Simulation summary

1. monolayer HfSe₂ stacked on monolayer BiClTe: r²SCAN+rVV10 with HSE06 band edges conduction band step from the bottom layer to the top layer -0.178 eV
2. BaZn2O3 (space group Immm), Cl on O's site, site 2c at 0.5 0.5 0, in the growth that favours it most: r²SCAN with HSE06 band edges (remark: further charges may be stable) E_form (EF at midgap) 1.62 eV
3. CdHg₂Ti (space group P4/mmm): r²SCAN+SOC m_orb(Ti) for M ∥ c -0.088 Bohr magnetons, m_orb(Hg) for M ∥ c 0.010 Bohr magnetons, μ_orb of Ti (spins ∥ [110]) -0.120 Bohr magnetons, μ_orb of Hg (spins ∥ [110]) 0.007 Bohr magnetons
4. Al₄Ba₆O₁₅Sc₂ (space group P2/c), La-for-Ba substitution (La_Ba), Wyckoff position 4g (0.5, 0.25, 0.58), chemical potential limit giving the lowest defect formation energy: r²SCAN with HSE06 band edges E_form (EF at midgap) -1.11 eV
5. Ba3NF3 (space group P21/m), La on Ba's site, site 2e at 0.08 0.25 0.37, in equilibrium with the phases into which the crystal would decompose: r²SCAN with HSE06 band edges (remark: further charges may be stable) energy of formation for net charge +1 with the electron chemical potential at the VBM -1.09 eV, energy of formation for net charge 0 with the electron chemical potential at the VBM 1.17 eV
6. BiKMn (space group P4/nmm): r²SCAN+SOC m_orb(Mn) for M ∥ c 0.082 Bohr magnetons, Mn orbital magnetic moment (spin quantization axis along a) 0.059 Bohr magnetons
7. Au₂MgPd₆ (space group P4₂/mnm): DFT-r2SCAN main component Vzz of the EFG tensor at Au -6.53 ×10²¹ V/m², asymmetry parameter η of the Au EFG tensor 0.22
8. Co₂Hf₂Zn₃ (space group C2/m): r²SCAN+SOC magnetocrystalline anisotropy energy per unit volume 0.23 MJ/m³, magnetic anisotropy energy (MAE) 0.077 meV per magnetic atom
9. Ir₂MoSi (space group P4/mmm), Mössbauer hyperfine parameters of 193Ir: DFT-r2SCAN quadrupole splitting ΔEQ of Ir -0.20 mm/s, main component Vzz of the EFG tensor at Ir -1.27 ×10²¹ V/m², asymmetry parameter η of the Ir EFG tensor 0.00
10. MgMn₃P₄Ru₃ (space group P6̄m2): r²SCAN+SOC m_orb(Mn) for M ∥ c 0.023 Bohr magnetons, Mn orbital magnetic moment (spin quantization axis along a) 0.015 Bohr magnetons
11. C₂₈H₃₄N₄O₄ (space group P1̄): r²SCAN+rVV10 shifted to the HSE06 gap Abbe number (νd) 11
12. IrSrZn₃ (space group C2/m): DFT-r2SCAN main component Vzz of the EFG tensor at Ir -6.27 ×10²¹ V/m², asymmetry parameter η of the Ir EFG tensor 0.55
13. CuIrLa₂ (space group Amm2), Mössbauer hyperfine parameters of 193Ir: DFT-r2SCAN quadrupole splitting ΔEQ of Ir -2.79 mm/s, main component Vzz of the EFG tensor at Ir -16.5 ×10²¹ V/m², asymmetry parameter η of the Ir EFG tensor 0.79
14. I₂IrTh₂ (space group C2/m): r²SCAN+rVV10 magnitude of the Ir quadrupole coupling constant 387 MHz, highest zero-field quadrupole resonance frequency of the Ir nuclei 221 MHz
15. Na4MgTeO6 (space group C2), Ho on Na's site, site 2b at 0 0.16 0.5, in the growth that favours it most: r²SCAN with HSE06 band edges (remark: further charges may be stable) E_form (EF at midgap) 0.53 eV
16. O₉P₃Y (space group C222₁), at 300 kelvin: DFT-r2SCAN four-phonon percentage of the total scattering rate of heat-carrying phonons 16, wave-like tunneling share of κL in percent 19
17. AuPd₆Zn₃ (space group P2₁/m), Mössbauer hyperfine parameters of 197Au: DFT-r2SCAN quadrupole splitting ΔEQ of Au 0.24 mm/s, main component Vzz of the EFG tensor at Au 2.12 ×10²¹ V/m², asymmetry parameter η of the Au EFG tensor 0.62
18. Ni₈RhSc₃ (space group R3m): r²SCAN+SOC magnetocrystalline anisotropy energy per unit volume 0.16 MJ/m³, magnetic anisotropy energy (MAE) 0.018 meV per magnetic atom
19. Hg5SeS4 (space group P3m1), holes: r²SCAN+SOC (remark: The undoped crystal's own electrons and holes change the coefficient by 10 μV/K or more up to 10¹⁹ per cm³ at 300 K, up to 10²⁰ at 600 K and up to 10²⁰ at 900 K, and the second set's often at heavier doping and lower temperature too. Those values, of which some even have their sign reversed, hang on the gap, and on giving electrons and holes the same relaxation time. r2SCAN can close a real gap) maximum PF/τ at 300 K with a Seebeck coefficient of at least 100 μV/K in magnitude 2.2 ×10¹⁰ W/(m K² s), maximum PF/τ at 600 K with a Seebeck coefficient of at least 100 μV/K in magnitude 8.0 ×10¹⁰ W/(m K² s)
20. F₆K₂NaNi (space group I4/mmm): r²SCAN+U in-plane (ab) hole effective mass 13 m_e, mh* along c 4.9 m_e
21. Al₂PtZr₂ (space group P4/mbm): DFT-r2SCAN main component Vzz of the EFG tensor at Pt -6.22 ×10²¹ V/m², asymmetry parameter η of the Pt EFG tensor 0.00
22. CuHgF4 (space group I4/mcm): r²SCAN+U magnitude of the Hg quadrupole coupling constant 35.9 MHz, highest zero-field quadrupole resonance frequency of the Hg nuclei 18.0 MHz
23. Na2CrHf2S6 (space group C2/m): r²SCAN+SOC Cr orbital magnetic moment (spin quantization axis along [1 0 0.55]) -0.025 Bohr magnetons, Hf orbital magnetic moment (spin quantization axis along [1 0 0.55]) -0.004 Bohr magnetons, μ_orb of Cr (spins ∥ b) -0.021 Bohr magnetons
24. AmF₁₀K₄ (space group C2/m): DFT-r2SCAN hole effective mass at 2 degrees from the direction perpendicular to the ab plane 22 m_e